formula & system & theory & remark & result \\
\hline
freestanding HfO2 membrane with (110) faces and 4 cation layers, derived from the tetragonal P42/nmc polymorph & indexed with a = 3.6 Å, b = 3.6 Å, c = 5.2 Å, 2 × (O → 2 F) per 26 Å² surface cell on each side & one-shot HSE06 on r²SCAN+rVV10 orbitals and geometries & not checked against measurements; the film left that phase as it relaxed, and what it became depends on the search; the bare film was held to its symmetry & E(products) − E(reactants) per O replaced by 2 F when the clean slab reacts with HF and liberates H2O -3.058 eV \\
polar o-phase (Pca21) Hf0.5Zr0.5O2 (011) film with 8 layers of metal ions and vacuum on both sides & polar axis along c, alternating Hf and Zr planes, 2 H2O adsorbed on each surface and 1 H⁺ transferred from the positive to the negative surface per 37 Å² cell & LDA on r²SCAN+rVV10 geometries & not checked against measurements; rough, as the bare film leaves this phase & H2O adsorption energy per cell relative to the bare film (negative = favorable) -6.382 eV \\
polar o-phase (Pca21) ZrO2 (001) film with 6 layers of metal ions and vacuum on both sides & polar axis: c, cell: 1x2 (53 Å²), positive face: F⁻ added, negative face: F replaces O, 1 of each per cell & HSE06 on r²SCAN+rVV10 geometries & not checked against measurements; includes the effect of the field from its faces' net charge; rough, as the bare film leaves this phase & per-pair energy of placing charges on the bare film's surfaces by reaction with HF and elimination of H2O (negative means energetically favourable) -1.561 eV \\